1. CsCl-type CuSc, r2SCAN-optimized geometry: HSE06 + Boltzmann transport with a constant relaxation time (remark: the same calculation in r2SCAN missed its lab check on Hall coefficients for a constant mean free path) ordinary weak-field Hall coefficient at 295 K (negative if electron-like) 0.330 ×10⁻¹⁰ m³/C
2. rocksalt scandium monoselenide, r2SCAN-optimized geometry: PBEsol + Boltzmann transport with a constant relaxation time (remark: the same calculation in r2SCAN missed its lab check on Hall coefficients for a constant mean free path; the lattice has imaginary phonons at 295 K in one or more functionals) ordinary weak-field Hall coefficient at 295 K (negative if electron-like) -2.00 ×10⁻¹⁰ m³/C
3. CsCl-type IrSc: RPBE + Boltzmann transport with electron-phonon scattering (remark: the same calculation in r2SCAN missed its lab check on Hall coefficients for a constant mean free path; may not be converged) ordinary weak-field Hall coefficient at 295 K (negative if electron-like) 2.31 ×10⁻¹⁰ m³/C, phonon-limited Hall mobility at 295 K 68 cm²/(V s)
4. rutile niobium dioxide, r2SCAN-optimized geometry: r²SCAN+SOC + Boltzmann transport with a constant mean free path (remark: the same calculation in r2SCAN missed its lab check; the lattice has imaginary phonons at 295 K in one or more functionals; so anisotropic that a polycrystal's value can lie far from the mean) ordinary weak-field Hall coefficient at 295 K (negative if electron-like) (field along a) -1.99 ×10⁻¹⁰ m³/C, ordinary weak-field Hall coefficient at 295 K (negative if electron-like) (field along c) -0.577 ×10⁻¹⁰ m³/C, ordinary weak-field Hall coefficient at 295 K (negative if electron-like) (averaged over directions) -1.52 ×10⁻¹⁰ m³/C
5. polarite (BiPbPd2), r2SCAN cell and atomic positions, with c > a > b: r²SCAN+SOC + Boltzmann transport with a constant mean free path (remark: the same calculation in r2SCAN missed its lab check; a component's sign depends on the scattering that is assumed) ordinary weak-field Hall coefficient at 295 K (negative if electron-like) (field along a) -5.02 ×10⁻¹⁰ m³/C, ordinary weak-field Hall coefficient at 295 K (negative if electron-like) (field along b) -0.310 ×10⁻¹⁰ m³/C, ordinary weak-field Hall coefficient at 295 K (negative if electron-like) (field along c) 0.842 ×10⁻¹⁰ m³/C, ordinary weak-field Hall coefficient at 295 K (negative if electron-like) (averaged over directions) -1.50 ×10⁻¹⁰ m³/C
6. Ni12SrB6 (R-3m, no. 166), r2SCAN-optimized geometry: PBEsol + Boltzmann transport with a constant mean free path (remark: the same calculation in r2SCAN missed its lab check) ordinary weak-field Hall coefficient at 295 K (negative if electron-like) (field along a) -1.29 ×10⁻¹⁰ m³/C, ordinary weak-field Hall coefficient at 295 K (negative if electron-like) (field along c) -0.356 ×10⁻¹⁰ m³/C, ordinary weak-field Hall coefficient at 295 K (negative if electron-like) (averaged over directions) -0.982 ×10⁻¹⁰ m³/C
7. Rh5Ge3 (Pbam, no. 55), at the r2SCAN equilibrium geometry, lattice constants ordered c < a < b: LAK + Boltzmann transport with a constant mean free path (remark: the same calculation in r2SCAN missed its lab check; a component's sign depends on the scattering that is assumed) ordinary weak-field Hall coefficient at 295 K (negative if electron-like) (field along a) 0.529 ×10⁻¹⁰ m³/C, ordinary weak-field Hall coefficient at 295 K (negative if electron-like) (field along b) 2.27 ×10⁻¹⁰ m³/C, ordinary weak-field Hall coefficient at 295 K (negative if electron-like) (field along c) -0.188 ×10⁻¹⁰ m³/C, ordinary weak-field Hall coefficient at 295 K (negative if electron-like) (averaged over directions) 0.871 ×10⁻¹⁰ m³/C
8. CaCu5-type Cu5Sr (P6/mmm, no. 191), r2SCAN-optimized geometry: PBEsol + Boltzmann transport with a constant relaxation time (remark: the same calculation in r2SCAN missed its lab check on Hall coefficients for a constant mean free path; a component's sign depends on the scattering that is assumed) ordinary weak-field Hall coefficient at 295 K (negative if electron-like) (field along a) 0.585 ×10⁻¹⁰ m³/C, ordinary weak-field Hall coefficient at 295 K (negative if electron-like) (field along c) -2.64 ×10⁻¹⁰ m³/C, ordinary weak-field Hall coefficient at 295 K (negative if electron-like) (averaged over directions) -0.491 ×10⁻¹⁰ m³/C